* La2RuCu2 (C2/m), 99Ru Mössbauer spectrum: DFT (r2SCAN) isomeric shift of ruthenium referred to Ru metal 0.05 mm/s, Ru quadrupole coupling constant -0.82 mm/s, V_zz at the Ru nucleus -10.6 ×10²¹ V/m², asymmetry parameter of the electric field gradient at Ru 0.63
* MgCo3(P2O7)2 (P21/c): r2SCAN+U ΔH_f -2.27 eV atom⁻¹